With scalar-relativistic CCSD(T), we obtain for an isolated pair of neutral As and La atoms (lowest electronic state found, relative to the separate atoms) (remark: not checked against measurements) a V(r = 1.5 Å) of 29.74 eV, a V(r = 1.6 Å) of 18.92 eV, a V(r = 1.8 Å) of 6.393 eV, a V(r = 2 Å) of 0.502 eV and a V(r = 2.2 Å) of -2.122 eV.